Simulation summary

* AgAl3Ni (P3m1): WC density of states within about 0.4 eV of the Fermi energy 0.219 states/eV per atom
* LiAgF4 (P21/c), (001) surface, 4.0 Å film: HSE06@PBE E_vac − E_CBM 6.21 eV
* Ge3N8Si2Sn (Pm), neutral Sn_{Si} (site 2 of 2), 28-atom cell, μ_i = μ_i(pure element): MACE-MPA-0 (machine-learned potential) formation enthalpy 4.07 eV
* Cu4GeMn2S8Si (Pm): MACE-MPA-0 (machine-learned potential) formation energy from the elements -0.48 eV atom⁻¹
* Al2InN6Sc2Y (C2): WC (remark: doubtful: it includes the strain energy of another functional's geometry) energy relative to the composition-weighted average of YScAlN3 and InScAlN3 in their Imm2 forms -11.84 meV/atom
* Mo3S8Ti (P-6m2), neutral V_{Mo} (site 1 of 2), simulation box of 36 atoms: rev-vdW-DF2 density of states within about 0.4 eV of the Fermi energy 0.369 states/eV per atom
* CdO3Pd (Cc), (0 1 0) surface, d_slab = 14.2 Å: DFT (PBEsol) surface energy per unit area 0.52 J m⁻²
* Ag2CoSn2 (P-6m2), (11-20) surface, d_slab = 8.8 Å: r²SCAN+rVV10 E_vac − E_F 4.53 eV